When VSn3Se8 (P-3m1) is calculated with rev-vdW-DF2 (remark: doubtful: the cell and its end members may not have kept one structure), the alloy formation enthalpy from the P-3m1 parent compounds SnSe₂ and VSe₂ is 54.72 meV/atom. When V₃SnSe₈ (P-3m1, #164) is calculated with LDA (remark: doubtful: it includes the strain energy of another functional's geometry), the alloy formation enthalpy from the P-3m1 parent compounds SnSe₂ and VSe₂ is 102.2 meV/atom.